First-principles data

[HSE06 on r2SCAN geometries] a-InGaZnO (In:Ga:Zn = 2:1:3), Zn atom (bonded to 6 O; 2.87 Å from the defect) at interstitial H (charge +1; as a hydroxyl; nearest metals Ga at 2.5 Å, In at 2.5 Å, Ga at 2.8 Å, Zn at 2.9 Å and In at 2.9 Å) (remark: such values missed their lab check; a learned potential made the glass): ⁶⁷Zn NQCC (C_Q) = -13.0 MHz